Computed values

compound	space group	case	functional	remark	conduction-band effective mass [m_e]
tetragonal lead hafnium zirconium oxide (Pb2HfZrO6)	I4/m, #87	-	PBEsol	-	0.29
hexagonal LiBaBi intermetallic	P-62m, #189	-	PBE+D3(BJ)	-	0.22
trigonal InNO4	P3_221, #154	-	PBE	-	0.33
cubic barium gallium tantalum oxide (Ba2GaTaO6)	Fm-3m, #225	-	PBEsol	doubtful	1.14
orthorhombic AlAs2B	Pmm2, #25	-	rSCAN	-	0.40
rhombohedral Pb5S2Se3	R-3m, #166	-	PBE	doubtful	0.14
orthorhombic hafnium zirconium sulfide (HfZr3S8)	Amm2, #38	-	rSCAN	-	0.23
Ca2ZrPbO6	P4/mmm	-	PBE	-	0.32
tetragonal zinc tin oxide (ZnSnO2)	P4mm, #99	-	vdW-DF	-	0.39
Rb2LiSbI6	Fm-3m	-	r²SCAN	-	0.36
tetragonal calcium aluminum gallium selenide (CaAlGaSe4)	I-4, #82	-	PBEsol	-	0.28
HfO2	Pbcn	-	SCAN	-	0.98
orthorhombic AsGa3In2P4	Imm2, #44	(010)-plane biaxial strain: +1.6%	PBE	-	0.04
orthorhombic Ge2N2O	Cmc2_1, #36	(001)-plane biaxial strain: +0.5%	PBEsol	-	0.32
tetragonal tungsten triselenide (WSe3)	P-42_1m, #113	-	r²SCAN	-	1.68
monoclinic cadmium manganese selenide (CdMnSe2)	Pm, #6	(100)-plane biaxial strain: +2%	PBEsol	-	0.14
cubic N8SiTi5	F-43m, #216	-	PBE	-	0.26
rhombohedral Ag2AlBO6Zr	R3m, #160	-	PBE	-	0.36
cubic rubidium cadmium fluoride	Pm-3m, #221	-	PBEsol	-	0.42
tetragonal O8SiWY2	I-4, #82	-	PBEsol	-	2.03
tetragonal barium titanium tin oxide (Ba2TiSnO6)	P4/mmm, #123	-	PBEsol	-	0.39
monoclinic GeO6SiTi	P2, #3	-1% [010] uniaxial strain	GLLB-SC	doubtful	4.27
SnO	-	sheet, +1.5% uniaxial strain along a shortest lattice vector	PBEsol	-	0.94
rhombohedral AsLi2NbO6	R3, #146	-	PBEsol	-	1.10